Simulation summary

| Compound | Symmetry | Functional | Remark | net spin moment [μ_B/atom] |
|---|---|---|---|---|
| BaCu6P2 | I4/mmm | r²SCAN+rVV10 | - | 0.00 |
| RbRh2O4 | #10 | r²SCAN | the magnetic order is undecided | 0.00 |
| LiHf2AsSe3 | P-1 | r²SCAN | - | 0.00 |
| TlCdHfF7 | #63 | r²SCAN | - | 0.00 |
| TlInTeSe | #69 | rev-vdW-DF2 | - | 0.00 |
| VReO6 | #4 | r²SCAN+rVV10 | - | 0.00 |
| strontium diiodide | #148 | r²SCAN+rVV10 | - | 0.00 |
| SrPtAl3 | #107 | r²SCAN+rVV10 | - | 0.00 |
| RbH2PO4 | P1 | rev-vdW-DF2 | - | 0.00 |
| Ba2N2(CN2) | P2/c | r²SCANh | - | 0.00 |
| orthorhombic lanthanum gallium oxide | - | PBE | - | 0.00 |
| chromium(II) hydride | #58 | r²SCAN | - | 0.00 |
| Rb2Pt3S4 | Fmmm | PBE | - | 0.00 |
| Ca2RuO4 | Pbca | r²SCAN | - | 0.00 |
| OsBe2 | Fd-3m | PBE | - | 0.00 |
| HfZrRe2Tc2 | #160 | r²SCAN | - | 0.00 |
| Ca2ZrTiO6 | #146 | r²SCAN | - | 0.00 |
| Li6Mn3Sn5O16 | Pc | r²SCAN+U | the magnetic order is undecided | 0.00 |
| Cu2MnO4 | #74 | r²SCAN+U | - | 0.14 |
| TiP-type HfAs | #194 | r²SCAN | - | 0.00 |
| AgMoCl6 | C2 | r²SCAN+U+rVV10 | - | 0.12 |
| Na2WO4 | I-42d | HSE06 | - | 0.00 |
| P4S5 | P21/m | r²SCAN+D4 | - | 0.00 |
| α-SrCr2O4 | - | r²SCAN+U | - | 0.00 |